Simulation summary

InGaZnO₄ (amorphous, low density, 4.75 g/cm³), Ga atom (bonded to 4 O; 3.50 Å from the defect) at interstitial H (charge -1; as H on metal; nearest metals Zn at 1.7 Å, In at 2.1 Å, Zn at 2.9 Å, In at 2.9 Å and Ga at 3.3 Å); HSE06 on r2SCAN geometries (remark: such values missed their lab check; a learned potential made the glass; usually not the lowest form at this charge); ⁷¹Ga quadrupolar coupling constant C_Q 7.9 MHz